crystal  symmetry  method  result
orthorhombic HfPd3Rb2S6  Fmmm  DFT-r2SCAN  a-axis electron effective mass 0.70 mₑ; c-axis electron effective mass 0.77 mₑ; electron effective mass along the b axis 1.6 mₑ
C-type AlP3O9  Cc  DFT-HSE06  theoretical band gap 7.99 eV